Task: estimate the HSE06 result for the (10-10) surface of Sc3RhAl3Si2 (space group P-62m) (11.4 Å film).
Answer: calculated band-gap energy 0.0 eV

Q: What does r²SCAN+SOC give for a Mo<sub>Au</sub> center in B11 TiAu (space group P4/nmm, no. 129) (on 1 of 16 sublattice sites)?
A: The density of states within about 0.4 eV of the Fermi energy is 0.633 states/eV per atom.

Task: estimate the RS-DDH result for a B<sub>N</sub> center in AgNCO (space group P2<sub>1</sub>/m, no. 11) (on 1 of 12 sublattice sites).
Answer: calculated largest energy gap near the Fermi level 2.688 eV and calculated HOMO-LUMO energy gap ΔE<sub>HL</sub> 2.238 eV

Q: What does PET-OMat-S (machine-learned potential) give for a V<sub>Ga</sub><sup>×</sup> center (site 2 of 5) in Ga<sub>5</sub>AlP<sub>2</sub>As<sub>4</sub> (space group P3m1, no. 156) (36 atoms per supercell, pure elements as reference)?
A: The defect formation enthalpy ΔH<sub>f</sub> is 3.7 eV.

Q: What does DD-PBE0 give for a V<sub>Ba</sub><sup>×</sup> center (site 2 of 2) in barium zirconium titanium oxide (Ba<sub>3</sub>ZrTi<sub>2</sub>O<sub>9</sub>) (space group Amm2, no. 38) (cell size N<sub>atoms</sub> = 30)?
A: The calculated largest energy gap near the Fermi level is 3.110 eV, the calculated HOMO-LUMO energy gap ΔE<sub>HL</sub> is 0.000 eV, the net spin magnetic moment per cell is 2 μB and the max. atomic spin moment m<sub>s</sub> is 0.528 μB.

Task: estimate the PBEsol result for iron tin germanide (Fe<sub>3</sub>Sn<sub>2</sub>Ge) (space group P6/mmm, no. 191) (remark: not the ground state).
Answer: density of states within about 0.4 eV of the Fermi energy 0.895 states/eV per atom, spin polarization around the Fermi energy -42.92 % and max. atomic spin moment m<sub>s</sub> 1.587 μB

Task: estimate the PET-OMat-S (machine-learned potential) result for a (110) slab of LaCuIn<sub>2</sub> intermetallic (space group Cmcm, no. 63) (film thickness 8.3 Å).
Answer: specific surface energy 0.9 J/m2

Q: What does r²SCAN+rVV10 give for a 2D slab of Sn<sub>2</sub>InSbSe<sub>5</sub> (space group Cmc2<sub>1</sub>, no. 36) (2 ML)?
A: The ionization potential (IP) is 4.8 eV.

Q: What does PBEsol give for a V<sub>Ba</sub><sup>×</sup> center (site 1 of 2) in barium niobium titanium oxide (Ba<sub>3</sub>Nb<sub>2</sub>TiO<sub>9</sub>) (space group P-3m1, no. 164) (30 atoms per supercell, pure elements as reference)?
A: The defect formation enthalpy ΔH<sub>f</sub> is 3.7 eV.

Q: What does r2SCAN give for a Cd<sub>In</sub> center in Ag<sub>3</sub>In intermetallic (space group C2/m, no. 12) (on 1 of 8 sublattice sites)?
A: The density of states within about 0.4 eV of the Fermi energy is 0.295 states/eV per atom.

Q: What does rVV10 give for a 2D slab of barium vanadium fluoride (BaV<sub>2</sub>F<sub>12</sub>) (space group P1, no. 1) (2 ML)?
A: The electron affinity (EA) is 7.1 eV.

Q: What does PBEsol give for a V<sub>Sn</sub><sup>×</sup> center (site 3 of 3) in Sn<sub>5</sub>STe<sub>4</sub> (space group C2/m, no. 12) (cell size N<sub>atoms</sub> = 30)?
A: The calculated HOMO-LUMO energy gap ΔE<sub>HL</sub> is 0.000 eV and the calculated largest energy gap near the Fermi level is 0.201 eV.

Q: What does SOGGA give for a (100) slab of TaW<sub>3</sub> intermetallic (space group Immm, no. 71) (film thickness 9.5 Å)?
A: The density of states within about 0.2 eV of the Fermi energy is 0.781 states/eV per atom.

Q: What does r²SCAN+SOC give for a (10-10) slab of Y<sub>3</sub>RhGa<sub>3</sub>Sn<sub>2</sub> intermetallic (space group P-62m, no. 189) (film thickness 6.2 Å)?
A: The vacuum work function is 3.6 eV.

Q: What does DD-r²SCANH give for a V<sub>I</sub><sup>×</sup> center (6-fold site) in cesium copper gold iodide (Cs<sub>2</sub>CuAuI<sub>6</sub>) (space group I4/mmm, no. 139) (cell size N<sub>atoms</sub> = 30)?
A: The calculated largest energy gap near the Fermi level is 1.732 eV, the calculated HOMO-LUMO energy gap ΔE<sub>HL</sub> is 1.027 eV, the net spin magnetic moment per cell is 1 μB and the max. atomic spin moment m<sub>s</sub> is 0.324 μB.

Task: estimate the r2SCAN result for lead magnesium sulfide (Pb<sub>4</sub>MgS<sub>5</sub>) (space group I4, no. 79).
Answer: ΔH<sub>f</sub> -0.8 eV atom⁻¹